Calculated properties

## clean Al(111), ordered monolayer of the carboxylic acid C11H5F17O2 (R-COOH → RCOO* + ½ H2, R = 1H,1H,2H,2H-perfluorodecyl), 3.63 molecules per nm², 1 per cell
BEEF-vdW on rev-vdW-DF2 geometries results
remark: not checked against measurements
Φ_bare: 4.29 eV

## Se-doped wurtzite ZnO (2.08% anion substitution), stress-free, Zn48O47Se cell, uniform polarization reversal through the layered hexagonal structure
PBEsol results
remark: the same calculation in r2SCAN+rVV10 missed its lab check; real films switch at far lower fields
intrinsic coercive field for forward switching, from the steepest slope of the energy path: 19.6 MV/cm
Ec,int from the path's maximum slope, backward direction: 19.7 MV/cm

## SiH3/IrSi(011) (b < a < c setting, Si-terminated) with 7.6 Si/nm² preadsorbed, 1.57 nm² cell
RPBE//rev-vdW-DF2 results
remark: the same calculation in rev-vdW-DF2 missed its lab check on clean surfaces
ΔE_form (ref. SiH4(g) and H2(g)): -0.35 eV

## Ru(0001)-(2×2) with 0.25 ML of O in hcp sites, surface Ru atom (bonded to 9 Ru, and to Ru of the adsorbate; 1.2 Å below the adsorbate-free surface's top heavy atom) beside reacted (benzene)(1,3-cyclohexadiene)ruthenium (split into C6H8Ru (on O and Ru) and C6H6 (with no bond to the surface)), coverage 0.99 per nm²
r2SCAN ΔSCF on r2SCAN+rVV10 geometries results
remark: its lab check passed, but had no case like this; other products may be lower
Ru 3d5/2 core-level binding energy relative to EF (calibrated against one experimental peak): 279.69 eV
XPS chemical shift of Ru 3d5/2 from the substrate component: -0.30 eV
Ru 3d5/2 BE shift from the substrate line (initial-state part only): -0.23 eV
final-state contribution to the Ru 3d5/2 core-level shift relative to the substrate peak: -0.07 eV

## Si–O scission in Si(OH)3-OH(aq) by F⁻(aq), 2 further explicit waters, etchant at 1 mol/L, associative path
PBE0-D3(BJ)/SMD//B3LYP-D4 results
remark: this method missed its lab check
Gibbs free energy of the reactant complex relative to the separated reactants at 25 °C: -6.4 kJ mol⁻¹
Gibbs free energy change at 25 °C from the separated reactants to transition state 1 (Si-F bond-forming step): 25.9 kJ mol⁻¹
ΔG(INT) vs. separated reactants (adduct, 25 °C): 17.3 kJ mol⁻¹
Gibbs free energy ΔG at 25 °C of the second transition state, in which the Si–O bond breaks and H is transferred, referenced to infinitely separated reactants: 60.7 kJ mol⁻¹
relative free energy of the product complex (PC) at 25 °C, with the sum of the isolated reactants set to zero: 8.5 kJ mol⁻¹

## bare amorphous Al2O3, recoil ejection of O from the surface, kick along the outward normal to the O atom, which has 3 O-Al bonds to the surface and lies 0.71 Å below the highest atom, 1.11 nm² cell at 0 K
r2SCAN molecular dynamics results
remark: not checked against measurements; a learned potential made the glass
estimated residual outward kinetic energy of O after escape, for a recoil energy of 12.44 eV: 1.06 eV
estimated residual outward kinetic energy of O after escape, for a recoil energy of 13.19 eV: 2.17 eV

## protolysis reaction ReCl5(g) + (CH3)2NNH2(g) → Re(CH3N(CH3)NH)Cl4(g) + HCl(g)
PBE0-D3(BJ)//ωB97X-D3(BJ) results
remark: the same calculation in ωB97M-V missed its lab check on activation energies; strong spin-orbit coupling is left out
TS enthalpy relative to isolated reactants (triplet surface, T = 298 K): -69.1 kJ mol⁻¹

## interfacial F in the Ru(0001)/β-Si3N4(0001) coincidence-lattice supercell, most stable site, one solute atom per 1.58 nm², matched at 25:3 surface cells, rotated by 30°, Si3N4 strained by 2.6% and 2.6%
r²SCAN results
remark: an idealized interface, with no sites tried inside the Si3N4
nearest Si neighbour distance from the F solute: 1.60 Å
Bader charge of solute F: -0.92 e
V_Voronoi of the F solute: 14.3 Å³

## unsupported 6-cation-layer (100) slab cleaved from ferroelectric o-HfO2 (Pca21), polar axis c, with 2 × (O added as a peroxide) on each face per 25 Å² cell
r2SCAN+rVV10 results
remark: not checked against measurements; the bare film is only metastable
reaction energy per O added to the bare film as a peroxide from O2 (negative if favourable): 0.306 eV
shift in bulk-based ionization potential from the bare-slab value (averaged over both surfaces): 1.09 eV

## amorphous In-Ga-Zn-O (In:Ga:Zn = 2:3:1), Zn atom (neighbours O at 1.94, 1.99, 2.02 and 2.08 Å; nearest metal Ga at 3.08 Å; 3.8 Å from the defect) at an O vacancy (charge +2; the missing O was bonded to 1 In, 2 Ga and 1 Zn; nearest metals In at 2.0 Å, Ga at 2.0 Å, Zn at 2.2 Å, Ga at 2.4 Å and Ga at 3.4 Å)
r²SCAN results
remark: such values missed their lab check; a learned potential made the glass; includes a lasting rearrangement of the glass
⁶⁷Zn quadrupolar coupling constant C_Q: 22.1 MHz
asymmetry parameter of the nuclear quadrupole interaction: 0.61

## Al4Ca (I4/mmm, tetragonal), N–vacancy complex (N_i–V_Al), vacancy on the 4e Al site, in a hole beside the vacant site
PBEsol + defect scattering theory results
remark: not checked against measurements; less reliable, as a host atom has left its site
Tr(Δρ0)/(3c) (c → 0): 37.9 μΩ cm per at.%

## inverse spinel zinc orthostannate (P4_122, tetragonal), La replacing Sn (La_Sn), in the growth that favours it most, with chemical potentials relative to the elements of -8.19 eV for La and -3.41 eV for Sn
r2SCAN with HSE06 band edges + a polaron self-interaction correction results
remark: not checked against measurements
formation energy (charge 0, Fermi level at VBM): 4.11 eV

## wurtzite AlN co-doped with Mg (8.33% of cation sites) and Hf (8.33% of cation sites), (0001) film at +2% biaxial strain, one quasi-random Al40Mg4Hf4N48 cell, lowest unconstrained path found for polarization reversal in 48 formula units
HSE06 on r2SCAN+rVV10 geometries results
calculated band gap Eg (at the transition state): 3.78 eV

## Nb (Im-3m), Al on Nb's site at the 1/2⟨111⟩ screw dislocation, Burgers vector 1/2⟨111⟩, line along ⟨111⟩, one defect per 8.5 Å of line
RPBE on PBEsol geometries results
remark: the same calculation in r2SCAN missed its lab check in other metals
defect–dislocation binding energy, positive for attraction: 0.07 eV

## bare zinc-blende ZnS(110), Br atom (bonded to Zn of the surface; accepting an H bond from S) of reacted HBr (split into Br (on Zn) and H (on S)), coverage 0.82 per nm²
r2SCAN+rVV10 results
remark: other products may be lower
distance from adsorbate Br to the bonded surface Zn atom: 2.43 Å
H-to-acceptor distance in the hydrogen bond received from sulfur: 2.00 Å
height above the topmost non-hydrogen atom of the adsorbate-free surface: 1.7 Å

## a-Mo36Si54N10, melt-quenched, atoms at rest
r2SCAN + Kubo-Greenwood on PBEsol geometries results
remark: this method missed its lab check on glasses; the true value may be far higher, owing to localization; glasses richer in Si come out far too low; quenched so fast that a real film may be bonded otherwise; a learned potential made the glass
ρ_res: 342 μΩ-cm

## three-pulse thermal ALD process for IrAl with Ir(CH2CHCH2)(CO)3 first, AlCl3 second and H2 third on Al- and Ir-co-terminated IrAl(110), doses: 10 Pa for 2 s then 100 Pa for 10 s then 100 Pa for 10 s, with 5 s purges
a mean-field microkinetic model on RPBE//rev-vdW-DF2 (worse than guessing on published processes) results
remark: this model missed its lab check; growth from the precursor alone may be false; the model has no sink for the precursor's carbon, so any that stays limits growth; self-limited growth, off the film's composition
net Al growth per cycle at 200 °C: 0.00 atoms/nm²
net Al growth per cycle at 300 °C: 0.00 atoms/nm²

## amorphous In-Ga mixed oxide with a molar In-to-Ga ratio of 1:5, O atom (bonded to 3 Ga; 3.59 Å from the defect) at an O vacancy holding one H (charge -1; as H on metal; the missing O was bonded to 1 In and 2 Ga; nearest metals In at 1.9 Å, Ga at 2.0 Å, Ga at 2.8 Å, Ga at 3.5 Å and Ga at 3.6 Å)
LAK on r2SCAN geometries results
remark: such values missed their lab check; a learned potential made the glass; it may ionize in a larger cell; metals trap two of the electrons, and in HSE06 such forms are almost never as stable as charge +1
C_Q(¹⁷O): 4.80 MHz

## Sc diffusion along the Rh(111)/Ti-terminated TiN(111) coincidence interface, matched at 16:13 surface cells, rotated by 13.9°, TiN strained by -0.4% and -0.4%
RPBE results
remark: the same calculation in r2SCAN missed its lab check; an idealized interface
relative energy of substitutional Sc, referenced to the most stable Sc state there: 0.00 eV

## H interstitial close to the Si(001)/Si2N2O interface, 5.6 Å into the Si from interface 1, bonded to 2 Si at charge +1, bonded to 1 Si at charge -1
HSE06 results
remark: one site in one model
M_tot (spin) for charge state 0: 1 μB
closest-neighbor bond length of the H atom, to Si, charge state 0: 1.614 Å
IAO-based partial atomic charge on H at total charge 0: -0.11 e
Hirshfeld spin population of the most spin-polarized atom, Si, charge state 0: 0.21 μB

## amorphous In-Ga-Zn-O (In:Ga:Zn = 1:2:1), O atom (neighbours Ga at 1.75 Å (which has 3 O), Zn at 1.98 Å (4 O), In at 2.25 Å (6 O); 3.41 Å from the defect) at an O vacancy (charge +2; the missing O was bonded to 2 In and 1 Ga; nearest metals Ga at 2.4 Å, In at 2.4 Å, In at 2.4 Å, Zn at 3.0 Å and In at 3.6 Å)
HSE06 ΔSCF on r2SCAN geometries results
remark: not checked against measurements; a learned potential made the glass; without the cell's charged background, about 0.2 eV higher per unit of positive charge
XPS chemical shift ΔEb of the O 1s level relative to its mean in the defect-free film: 0.50 eV

## IM2 (aqueous Ge–Si cleavage by NH2O⁻, Ge(SiH3)2(OH)-SiH3 cluster model of SiGe), 3 further explicit waters, etchant at 1 mol/L, associative path; at this point: with the bond broken and a new group on the center
B3LYP-D4/C-PCM results
r(Ge–Si_leaving): 4.143 Å

## gas-phase dissociative ionization e⁻ + S(NEtMe)2 → S(NEtMe) + NEtMe⁺ (rearranged) + 2 e⁻
B2GP-PLYP-D3(BJ)//ωB97X-D3(BJ) results
remark: not checked against measurements
thermochemical threshold at 0 K: 7.12 eV

## HfN (Fm-3m), interstitial P, most stable site, P takes a site of N and pushes that atom out, P next to 1 N, host N displaced off the lattice sites, P taken from PH3 with release of H2
RPBE on rescaled r2SCAN geometries results
remark: not checked against measurements; the small cell strains the interstitial, raising its energy
solution energy E_sol excluding zero-point energy: 6.01 eV
solution energy with zero-point vibrational energy (ZPVE) evaluated at the r2SCAN level: 5.88 eV